{"compound": "NaAg2Mg2Ga3S8", "space_group": "P2", "method": "DFT-r2SCAN", "magnetization M [μB per atom]": 0.00}
{"compound": "NbPt3", "space_group": "I4/mmm", "method": "DFT-r2SCAN", "G-modulus [GPa]": 112, "E [GPa]": 296}
{"compound": "Ba4Mg2Cd2SbAs3F4", "space_group": "Cmm2", "method": "DFT-r2SCAN", "theoretical density [g/cc]": 5.38, "cohesive energy per atom [eV atom⁻¹]": 3.95}
{"compound": "Ba6BiAl(BO3)6", "space_group": "P-3m1", "method": "r2SCAN+rVV10", "G-modulus [GPa]": 39, "E [GPa]": 104}
{"compound": "Li2Hf4Te9", "space_group": "P321", "method": "r2SCAN+rVV10", "theoretical density [g/cc]": 7.15, "cohesive energy per atom [eV atom⁻¹]": 4.49}
{"compound": "Ta3Ru8Al5", "space_group": "I4/mmm", "system": "(102) surface", "method": "DFT-r2SCAN", "WF [eV]": 4.66}
{"compound": "zinc-blende MgSe", "space_group": "F-43m", "method": "DFT-HSE06", "mean atomic volume [Å3/atom]": 26.4}
{"compound": "CuAl3PN5 (10-3)", "space_group": "P2_1", "method": "DFT-r2SCAN", "surface formation energy [J m-2]": 1.97}
{"compound": "CdAl2GeAs4", "space_group": "I-4", "method": "r2SCAN+rVV10", "energy above the lowest-energy combination of other phases [meV per atom]": 31}
{"compound": "KNa2LaPd6B2", "space_group": "R-3m", "method": "DFT-r2SCAN", "bulk modulus B0 [GPa]": 34}
{"compound": "Al2Se3 (010)", "space_group": "Cc", "method": "DD-RSH-CAM, as a correction to r2SCAN", "E_vac − E_VBM (DD-RSH-CAM, lowest-energy surface) [eV]": 6.59, "electron affinity χ calculated with DD-RSH-CAM [eV]": 3.01}
{"compound": "Sc2FeGe2", "space_group": "C2/m", "method": "DFT-r2SCAN", "magnetization M [μB per atom]": 0.00}
{"compound": "Bi7As9O24", "space_group": "P1", "method": "DFT-HSE06", "computed band-gap energy (incl. SOC) [eV]": 3.52}
{"compound": "Ag3Fe3Ga2Se8 (111)", "space_group": "P-4", "system": "slab: large", "method": "DFT-r2SCAN", "CO adsorption energy (r2SCAN) [eV]": -0.76}
{"compound": "hcp Xe (11-20)", "method": "r2SCAN+rVV10", "surface formation energy [J m-2]": 0.08}
{"compound": "Sr6O5S", "space_group": "C2/m", "method": "DFT-r2SCAN", "magnetization M [μB per atom]": 0.00}
{"compound": "La2AsO2", "space_group": "P-3m1", "method": "DFT-r2SCAN", "remark": "the magnetic order is undecided", "highest magnetic moment on any atom [μ_B]": 0.24, "μ_0M_s [T]": 0.00, "Fermi-level spin polarization magnitude [%]": 0.00, "magnetic energy difference ΔE = E_other − EFM (lowest-energy other order) [meV per magnetic atom]": -1}
{"compound": "Mg15Pt16", "space_group": "P4/mmm", "system": "ISPIN = 1", "method": "DFT-r2SCAN", "mean atomic volume [Å3/atom]": 15.7}
{"compound": "ZnInGaP4H4", "space_group": "Pc", "method": "HSE06 with spin-orbit coupling where it matters, averaged at 300 K, over all directions", "⟨mh*⟩ (HSE06) [m_0]": 0.76}
{"compound": "CsTh2I5", "space_group": "P-1", "method": "DFT-HSE06", "computed band-gap energy [eV]": 0.64}
{"compound": "CsSi3BP4 (010)", "space_group": "Pbcm", "method": "r2SCAN+rVV10", "electron affinity (semilocal DFT) [eV]": 0.14, "ionization potential (semilocal DFT) [eV]": 1.59}
{"compound": "CuMg4O5", "space_group": "Pnnm", "system": "(120) surface", "method": "r2SCAN+U", "surface formation energy [J m-2]": 1.21}
{"compound": "Fe5Co9NiSi5", "space_group": "Pmn2_1", "method": "DFT-r2SCAN", "remark": "the magnetic order is undecided", "highest magnetic moment on any atom [μ_B]": 3.10, "μ_0M_s [T]": 1.53, "Fermi-level spin polarization magnitude [%]": 35, "magnetic energy difference ΔE = E_other − EFM (lowest-energy other order) [meV per magnetic atom]": 1}
{"compound": "Y12ScMg45", "space_group": "R3m", "method": "DFT-r2SCAN", "mean atomic volume [Å3/atom]": 24.9}
{"compound": "Mg4Zn3O7", "space_group": "I4/mmm", "method": "r2SCAN, without spin-orbit coupling, at 300 K", "electron effective mass for density of states calculations [m_0]": 0.30, "density of states effective mass of holes mdh [m_0]": 3.82}
{"compound": "CeCoGa (100)", "space_group": "C2/m", "system": "ISPIN = 1", "method": "DFT-PBEsol", "surface formation energy [J m-2]": 1.19}
{"compound": "Cu2MoTe4", "space_group": "I-43m", "method": "DFT-r2SCAN", "mean atomic volume [Å3/atom]": 37.9}
{"compound": "Ag3CdO4", "space_group": "P-43n", "method": "DFT-r2SCAN", "mean atomic volume [Å3/atom]": 13.3}
{"compound": "ordered Ge0.6875Si0.3125O2", "space_group": "Cmmm", "method": "DFT-r2SCAN", "energy of the next band above the CBM at the same k-point, relative to the CBM [eV]": 0.79, "minimum splitting between the top two valence bands near the VBM [eV]": 0.02, "lowest hole effective mass in any crystal direction [m_0]": 1.21, "highest hole effective mass in any crystal direction [m_0]": 3.30, "splitting between the spin-up and spin-down valence band maxima [eV]": 0.00, "splitting between the top two valence bands at the VBM [eV]": 0.16}
{"compound": "Ti9O4N7", "space_group": "P-3m1", "method": "DFT-r2SCAN", "E_form [eV atom⁻¹]": -2.30}
{"compound": "Nd4O5Se", "space_group": "P-3m1", "method": "DFT-HSE06", "remark": "4f levels left out", "computed band-gap energy [eV]": 3.25}
{"compound": "UReB4", "space_group": "P-3m1", "method": "DFT-r2SCAN", "E_form [eV atom⁻¹]": -0.33}